Formula	Symmetry	System	Functional	Remark	Surface energy [J m⁻²]	experimental value
YNi₄Ga₂Al	R3̄m, No. 166	(112̄0)-oriented surface, 6.0 Å film	hybrid DFT (HSE06)	doubtful: it includes the strain energy of another functional's geometry	1.61	-
BaAg₂Al₂	P4/nmm, No. 129	(100)-oriented surface, 4.6 Å film	HSEsol	doubtful: it includes the strain energy of another functional's geometry	0.80	-
IrBiP	P2₁/c, No. 14	(001)-oriented surface, 8.8 Å film	PET-MAD-S 1.6 (machine-learned potential)	-	1.13	-
Nb₂Rh₂InSb	I4̄2d, No. 122	(110)-oriented surface, 6.5 Å film	DFT (r2SCAN)	-	2.01	-
Ge₅SSe₃Te	R3m, No. 160	(112̄0)-oriented surface, 4.0 Å film	BLYP	doubtful: it includes the strain energy of another functional's geometry	0.01	-
Ag₃Cu₂	P4/nmm, No. 129	(101)-oriented surface, 11.2 Å film	r²SCAN+D3(BJ)-ATM	-	1.47	-
CoNi₅	P4/mmm, No. 123	(101)-oriented surface, 9.5 Å film	DFT (PBEsol)	-	2.72	-
Mg₂PdAu₈	C2/m, No. 12	(110)-oriented surface, 7.8 Å film	SevenNet-l3i5 (machine-learned potential)	-	0.92	-
Pt₃Ni₄	R3̄m, No. 166	(112̄0)-oriented surface, 6.6 Å film	DFT (PBEsol)	-	2.26	-
AgCu₂	I4/mmm, No. 139	(110)-oriented surface, 9.6 Å film	DFT (r2SCAN)	-	1.31	-
lanthanum cobalt manganite (La₂CoMnO₆)	P2₁/c, No. 14	(010)-oriented surface, 10.8 Å film	DFT (PBEsol)	-	1.20	-
ScB₄	P4/mbm, No. 127	(100)-oriented surface, 6.9 Å film	hybrid DFT (HSE06)	doubtful: it includes the strain energy of another functional's geometry	2.59	-
Ta2NbW3Mo6	Immm	(001) surface, 20.1 Å film	PET-OMat-S (machine-learned potential)	-	2.90	-
InGa4As4Sb	Cm	(010) surface, 4.1 Å film	DFT (r2SCAN)	-	0.50	-
Ba₄Mg₅Y	P4/mmm, No. 123	(110)-oriented surface, 5.8 Å film	optB88-vdW	doubtful: it includes the strain energy of another functional's geometry	0.68	-
CaFe2SiP	I4mm	(100) surface, 3.9 Å film	PET-OMat-S (machine-learned potential)	-	1.58	-
Sr2CuGaO3S	P4/nmm	(100) surface, 9.6 Å film	HSE12	doubtful: it includes the strain energy of another functional's geometry	0.97	-
ZnGaBi	F4̄3m, No. 216	(110)-oriented surface, 13.9 Å film	DFT (PBEsol)	-	0.51	-
FrCdP	P4/nmm, No. 129	(100)-oriented surface, 11.2 Å film	PET-MAD-S 1.6+D3(BJ) (machine-learned potential)	-	0.49	-
Mn2Fe3Pd3Ni2	P4mm	(110) surface, 7.6 Å film	SevenNet-0 (machine-learned potential)	not the ground state	1.25	-
Co4PdNi	P3m1	(11-20) surface, 3.8 Å film	EAM (force field)	-	2.09	-
MnCo₃	R3̄m, No. 166	(0001)-oriented surface, 3.9 Å film	MEAM (force field)	-	1.74	-
anatase (titanium dioxide)	-	(110)-oriented surface, 6.7 Å film	MACE-MPA-0 (machine-learned potential)	-	1.17	TiO2 (anatase, I41/amd): mean surface energy 0.7 J/m²
AlBNP	P3m1, No. 156	(112̄0)-oriented surface, 4.7 Å film	PET-OMat-S+D3(BJ) (machine-learned potential)	-	1.73	-